When the initial uptake of WCl5 after the inhibitor (dimethylamino)trimethylsilane (100 Pa; a layer with a one-molecule gap in each cell wherever it stays) on bare TiN(100) versus amorphous SiO₂ with 4.1 OH per nm² (precursor pressure of 10 Pa) is calculated with transition-state theory on rev-vdW-DF2//r2SCAN+rVV10 (no better than guessing on published processes) (remark: this method missed its lab check on sticking probabilities; first steps on ideal surfaces, not a film's selectivity; one patch of a glass that a learned potential made; the slab has a lower form; this approach missed its lab check on selectivity), the base-10 logarithm of the TiN(100)-to-SiO₂ uptake rate ratio at 250 °C is 5.6.